We ran r2SCAN+rVV10 on the (10-10) surface of CoNiGe (P-62m) (17.1 Å film) and found that its net magnetic moment μ is 0.43 μB/atom.

When Ni5AuInCo (Immm) is calculated with DFT (PBEsol), the net magnetic moment μ is 0.46 μB/atom.

We ran r2SCAN+rVV10 on a (110)-oriented VSnS4 surface (Imma) (4.9 Å thick film) and found that its net magnetic moment μ is 0.08 μB/atom.

When Co4Ni (Immm) is calculated with GAM, the net magnetic moment μ is 1.54 μB/atom.